Simulation summary

Within PBE, the (001) surface of pyrite-type PtBi2 [Pa-3] (6.7 Å film) (remark: doubtful: it includes the strain energy of another functional's geometry) is found to have a surface energy per unit area of 0.61 J/m^2.